DFT results

- In$_{5}$NP$_{2}$As$_{2}$ (11$\bar{2}$0) surface (space group R3m, no. 160), slab thickness = 6.2 Å: PET-OMat-S (machine-learned potential) surface energy γ 0.47 J m⁻²
- Pt$_{2}$AgCu$_{4}$Al$_{3}$ (010) surface (space group Cm, no. 8), slab thickness = 4.2 Å: MACE-MPA-0 (machine-learned potential) surface energy γ 1.09 J m⁻²